First-principles data

Crystal	Symmetry	Method	Heat of formation [eV per atom]	measured
Li4Ni2Fe3CrO10	P-1	r²SCAN+U	-1.86	-
CaSi₃S₂	R-3m	r2SCAN	-0.95	-
Cu₆InP₃	Imm2	r²SCAN+rVV10	0.01	-
GaAl3O6	P321	r²SCAN+U	-3.02	-
PbTiO₄	Pbca	r²SCAN+rVV10	-2.19	-
ZnAl2S4	Cc	r2SCAN	-1.06	-
Mn₄Cu	I4/mmm	r2SCAN	-0.05	-
YThFe₄B₄	P4/mmm	r2SCAN	-0.31	-
VOF	P2/m	r²SCAN+U	-2.78	-
CaRu₂Ge₂	I4/mmm	r2SCAN	-0.56	-
Fe₂₄AsSe₃S₂₀	Cmm2	r2SCAN	-0.50	-
FeScSe₃	P3m1	r²SCAN+rVV10	-1.09	-
YScZrO₅	P31m	r2SCAN	-3.83	-
MgSiF6	Pn-3	r2SCAN	-3.61	-
CoPd₂HfO₆	P-1	r²SCAN+U	-1.72	-
AgGaS₂	R-3m	r2SCAN	-0.46	AgGaS2 (I-42d): formation enthalpy -302.8 kJ/mol (298 K, EMF)